Calculated properties

According to transition-state theory on optB88-vdW//r²SCAN+rVV10, Hf(NO3)4 adsorbed on a full inhibitor layer of acetic acid (bound by AcOH + NH2* → C2H3O2* + NH3; 4.3 per nm²) on non-crystalline Si3N4 with 4.3 surface NH2 and 4.3 surface NH per square nanometer (1.16 nm² cell, gas at 10 Pa) (remark: not checked against measurements; one patch of a glass that a learned potential made; the slab has a lower form; with estimated vibrations) has a log10(θ) at adsorption-desorption equilibrium for the intact molecule, 250 °C, reactions ignored of -3.7.